Calculated properties

Within r2SCAN with a full core hole, an O atom (neighbours Ga at 1.95 Å (which has 4 O), Zn at 2.11 Å (4 O), Zn at 2.17 Å (5 O), In at 2.20 Å (5 O); 2.24 Å from the defect) at an O vacancy (charge +2; the missing O was bonded to 1 In, 1 Ga and 2 Zn; nearest metals Zn at 1.9 Å, Ga at 2.4 Å, Zn at 2.5 Å, In at 2.6 Å and Ga at 3.4 Å) in amorphous InGaZnO4 (1 eV broadening, energy scale calibrated to ZnO's measured peak) (remark: not checked against measurements; a learned potential made the glass; includes a lasting rearrangement of the glass) is found to have a peak cross-section of the O K-edge absorption (1st of 2 peaks) of 1.42 Mb and a peak cross-section of the O K-edge absorption (2nd of 2 peaks) of 0.40 Mb.
Within r2SCAN+rVV10, benzene adsorbed on bare Mo(110) (coverage 0.89 per nm², intact) is found to have a shortest bond from adsorbate C to surface Mo of 2.19 Å, a largest change in C-C bond length on adsorption of 0.067 Å and a largest change in C-H bond length on adsorption of 0.024 Å.
Within transition-state theory on optB88-vdW//r2SCAN+rVV10, MoCl5 adsorbed on a full inhibitor layer of 1,2,4-triazole (bound by triazole + OH* → C2H2N3* + H2O; 3.4 per nm²) on amorphous SiO2 with 4.1 OH per 100 Å² of surface (cell footprint 1.45 nm², gas pressure set to 10 Pa) (remark: not checked against measurements; one patch of a glass that a learned potential made; the slab has a lower form; with estimated vibrations) is found to have a log10 of the equilibrium fractional coverage by the intact molecule, ignoring reactions (400 °C) of -3.3.
Interstitial Cl in ZnTe (F-43m) was studied in HSE06 (remark: a lower state may be missing; this method missed its lab check), where its highest stable charge equals 1 e and its lowest stable charge equals -1 e.
A surface Ti atom (bonded to 5 N, and to N of the adsorbate; 0.1 Å below the adsorbate-free surface's top heavy atom; one of 2 alike) beside the adsorbed product of the step Hf(NMe2)4 → Hf(NMe2)3* + NMe2* on bare TiN(100) surface (adsorbed at an areal density of 0.86/nm²) was studied in RPBE ΔSCF on r2SCAN+rVV10 geometries (remark: its lab check passed, but had no case like this; the program warned about the relaxation's electronic state; its calibration, in a metal, may not carry over; the product may have lower forms), where its core-level Ti 2p3/2 binding energy (from the Fermi level, calibrated to one measured line) equals 454.69 eV.
An O atom (neighbours Zn at 2.00 Å (which has 4 O), Zn at 2.19 Å (5 O), In at 2.19 Å (6 O), In at 2.21 Å (6 O)) in amorphous oxide with a metal composition of In:Ga:Zn = 5:1:6 (no defects, quench #3, broadening = 1 eV, energy calibrated to expt. ZnO peak) was studied in r2SCAN with a full core hole (remark: not checked against measurements; a learned potential made the glass), where its peak cross-section of the O K-edge absorption (1st of 2 peaks) equals 0.83 Mb and its peak cross-section of the O K-edge absorption (2nd of 2 peaks) equals 1.17 Mb.
An O atom (bonded to 2 Ga and 1 Zn; 2.91 Å from the defect) at an O vacancy (charge 0; the missing O was bonded to 1 Ga and 2 Zn; nearest metals Ga at 1.5 Å, Zn at 1.7 Å, Zn at 1.7 Å, Zn at 3.4 Å and Zn at 3.4 Å) in amorphous oxide with a metal composition of In:Ga:Zn = 1:1:4 was studied in LAK on r2SCAN geometries (remark: such values missed their lab check; a learned potential made the glass), where its quadrupole coupling C_Q of ¹⁷O equals 4.14 MHz.
An In atom (neighbours O at 2.04, 2.05, 2.10, 2.21 and 2.30 Å; nearest metal In at 3.06 Å; 2.0 Å from the defect) at an O vacancy (charge +2; the missing O was bonded to 4 In; nearest metals In at 2.0 Å, In at 2.3 Å, In at 2.4 Å, In at 2.4 Å and Ga at 3.3 Å) in amorphous oxide with a metal composition of In:Ga:Zn = 3:1:2 was studied in LAK on r2SCAN geometries (remark: such values missed their lab check, which had only other elements; a learned potential made the glass; includes a lasting rearrangement of the glass), where its quadrupole coupling C_Q of ¹¹⁵In equals -200 MHz and its field-gradient asymmetry η equals 0.17.
Within rev-vdW-DF2, CHNH2* → NH2* + CH* on Al/Rh-terminated RhAl(110) (remark: this method missed its lab check) is found to have an activation barrier from the adsorbed reactant of 1.00 eV.
aqueous [Ti(C9H6NO)(OH)3(H2O)] (distorted octahedral, singlet, ligand bound by 1 phenolic O and 1 ring N; ligand, in any protonation state: 8-hydroxyquinolinate) was studied in B3LYP-D4/C-PCM with no outer waters, where its O-H bond length of the most positive H equals 0.970 Å, its zero-point energy equals 506.6 kJ/mol and its coordination number of Ti equals 6.
Within PBEsol, an isolated Ir adatom on Ta(110) (remark: the same calculation in r2SCAN+rVV10 missed its lab check on metal adatoms) is found to have an adsorption energy from the free atom (negative if bound) of -8.989 eV.
A Sr atom occupying an Al lattice site in w-AlN (charge -1, atom: Al with 4 N at 1.82 to 1.92 Å, 3.2 Å from the defect) was studied in HSE06 ΔSCF on r2SCAN geometries (remark: such values missed their lab check, which had only other elements), where its core-level Al 2p binding-energy shift (relative to the perfect crystal) equals -0.68 eV.